First-principles data

SbTeCl (space group C2/m), fixed SbSeCl cell | r2SCAN+D3(BJ) | nearest-neighbor distance averaged over all atoms: 2.838 Å | avg. NN distance at the Te site (3 neighbors): 2.876 Å
CsNa2As (space group R-3m) | HSE | V/N: 35 A^3/atom
V5Ni (space group Cmmm) | N12 | V/N: 12 A^3/atom
VIr2Rh (space group P4/mmm), (110) in-plane biaxial strain of +2% | optB88-vdW | electronic DOS in a window of about ±0.2 eV centered on the Fermi energy: 0.610 states/eV per atom | ⟨vF⟩: 4.605 10⁵ m/s | E_strained − E_unstrained: 21.76 meV per atom | mean in-plane stress (negative in compression): 11.91 GPa
ordered AgIn0.5Al0.5SSe (space group P1) | r²SCAN | V/N: 24 A^3/atom
TiRu3 (space group Pm-3m) | r²SCAN | ρ_calc: 10.42 g/cc | nearest-neighbor distance averaged over all atoms: 2.705 Å | length of lattice vector a: 3.825 Å | avg. NN distance at the Ru site (12 neighbors): 2.705 Å
ordered Mg0.5Zn0.25Cd0.25Se (space group I-4) | SCAN+rVV10 | formation energy: -1.1 eV atom⁻¹
AlZr (space group P-3m1) | HSE | V/N: 20 A^3/atom
YbNi2Si2 (space group I4/mmm), (100) in-plane biaxial strain of -1.5% | GGA-PBEsol | electronic DOS in a window of about ±0.2 eV centered on the Fermi energy: 1.379 states/eV per atom | E_strained − E_unstrained: 4.885 meV per atom | mean in-plane stress (negative in compression): -3.781 GPa
ScNbP2 (space group R3m) | optB88-vdW | calculated Eg: 0.0 eV
K2Ag4BiAs (space group Pmm2) | HSE (remark: without LO-TO splitting) | highest optical phonon frequency at Γ: 165 cm^-1
VPt2Al (space group Fm-3m) | r2SCAN+rVV10 | electronic DOS in a window of about ±0.2 eV centered on the Fermi energy: 0.635 states/eV per atom | ⟨vF⟩: 4.709 10⁵ m/s | spin polarization near the Fermi level: 28.10 % | maximum site-projected spin moment: 1.981 Bohr magnetons
Co2AlSi2 (space group P-3m1), -0.75% biaxial strain in the (10-10) plane | PET-OMat-S (machine-learned potential) | minimum optical phonon frequency ω_min at the Γ point (imaginary modes negative): 199.1 cm^-1
Rb2K2AuICl2 (space group P2/m) | WC | electron effective mass m*: 0.62 m₀
RbSr2TaO5 (space group Immm) | mBEEF | V/N: 16 A^3/atom
SrPdH2 (space group R-3m) | BEEF-vdW (remark: without LO-TO splitting) | highest optical phonon frequency at Γ: 1735 cm^-1
In4GeS3 (space group I4/mmm) | GGA-PBEsol | minimum optical phonon frequency ω_min at the Γ point (imaginary modes negative): 48.95 cm^-1
Ag6AsPS8 (space group Pm), -1.6% uniaxial strain parallel to [100] | HSE (remark: without LO-TO splitting) | highest optical phonon frequency at Γ: 534 cm^-1
Tl2MgSiS4 (space group I-42m) | r2SCAN+D3(BJ)-ATM+SOC | V/N: 24 A^3/atom
IrRhPt10 (space group C2/m) | LDA | electronic DOS in a window of about ±0.4 eV centered on the Fermi energy: 1.525 states/eV per atom
Ga3Al2BN6 (space group P3m1) | HISS | calculated minimum direct band gap: 4.930 eV | direction-averaged hole mass mh (harmonic mean): 0.689 m₀
MgNi3Ag2 (space group P-3m1), on the lattice of MgPd3Ag2 | PET-OMat-S (machine-learned potential) (remark: without LO-TO splitting) | highest optical phonon frequency at Γ: 209 cm^-1
As3AlN3Sb (space group Cm) | HSE (remark: doubtful: the gap is so narrow that the bands may be crossed or inverted) | calculated minimum direct band gap: 0.489 eV
TaAlSi (space group Fdd2) | GGA-PBEsol (remark: without LO-TO splitting) | highest optical phonon frequency at Γ: 416 cm^-1